DFT results

Within DFT (PBEsol), a neutral Pb-on-Se antisite defect (next to 6 Sn) in Pb₃Sn₃S₄Se₂ (space group No. 156) (36-site supercell, all Δμ = 0 relative to the elemental phases) is found to have a defect formation energy of 2.4 eV.

Within r2SCAN+D3(BJ), a neutral Ta-on-Mo antisite defect (site 1 of 4) in TaMo₄CN₄ (space group No. 156) (40-site supercell, all Δμ = 0 relative to the elemental phases) is found to have a defect formation energy of -2.1 eV.

The neutral Cl vacancy in Y₃O₄Cl (space group No. 63) (32-site supercell, all Δμ = 0 relative to the elemental phases) was studied in DFT (PBEsol), where its defect formation energy equals 4.3 eV.

A neutral S vacancy (site 2 of 5) in CdZn5S5Se (space group Cm) (36-atom cell, from the pure elements) was studied in DFT (PBEsol), where its defect formation energy equals 3.5 eV.

The neutral Cu vacancy (site 5 of 5) in Cu₁₄ZnIn (space group No. 123) (32-site supercell, all Δμ = 0 relative to the elemental phases) was studied in r2SCAN-L (remark: doubtful: it includes the strain energy of another functional's geometry), where its defect formation energy equals 0.7 eV.

The neutral S vacancy (site 3 of 3) in NbW₂S₃Se₃ (space group No. 156) (36-site supercell, all Δμ = 0 relative to the elemental phases) was studied in MS-B86bl (remark: doubtful: it includes the strain energy of another functional's geometry), where its defect formation energy equals 3.3 eV.

The neutral Te vacancy in SnGe₅Se₅Te (space group No. 156) (48-site supercell, all Δμ = 0 relative to the elemental phases) was studied in HSE06 hybrid DFT (remark: doubtful: it includes the strain energy of another functional's geometry), where its defect formation energy equals 1.9 eV.

Within revTPSS, a neutral Rh vacancy in Fe4RhPt (space group F-43m) (24-atom cell, from the pure elements) (remark: doubtful: it includes the strain energy of another functional's geometry) is found to have a defect formation energy of 3.1 eV.

A neutral Ga-on-In antisite defect (site 1 of 7) in In₇GaAs₅Sb₃ (space group No. 160) (48-site supercell, all Δμ = 0 relative to the elemental phases) was studied in r2SCAN meta-GGA, where its defect formation energy equals 0.2 eV.

The neutral O vacancy (5-fold site) in Ca₆VO₈ (space group No. 139) (30-site supercell, all Δμ = 0 relative to the elemental phases) was studied in r2SCAN meta-GGA (remark: doubtful: it includes the strain energy of another functional's geometry), where its defect formation energy equals 5.6 eV.

The neutral Rh vacancy in Hf₃Rh₂CuGaAl₂ (space group No. 8) (27-site supercell, all Δμ = 0 relative to the elemental phases) was studied in DFT (PBEsol), where its defect formation energy equals 2.8 eV.

Within DFT (PBEsol), a neutral Al vacancy (next to 2 Ag, 4 Al, 1 Co and 3 Ru) in Ru3CoAgAl5 (space group Cm) (30-atom cell, from the pure elements) is found to have a defect formation energy of 1.9 eV.

The neutral N interstitial in YPdAs (space group No. 129) (24-site supercell, all Δμ = 0 relative to the elemental phases) was studied in DFT (PBEsol), where its defect formation energy equals 0.7 eV.

A neutral Ga-on-In antisite defect in InGaAl₃N₅ (space group No. 44) (50-site supercell, all Δμ = 0 relative to the elemental phases) was studied in r2SCAN meta-GGA, where its defect formation energy equals -1.3 eV.

Within vdW-DF-cx, a neutral Sb vacancy in Ca2Au2AsSb (space group P3m1) (24-atom cell, from the pure elements) (remark: doubtful: it includes the strain energy of another functional's geometry) is found to have a defect formation energy of 1.1 eV.

Within vdW-DF-C09, the neutral H interstitial in Na₁₀SrSn₁₂ (space group No. 217) (46-site supercell, all Δμ = 0 relative to the elemental phases) (remark: doubtful: it includes the strain energy of another functional's geometry) is found to have a defect formation energy of 0.7 eV.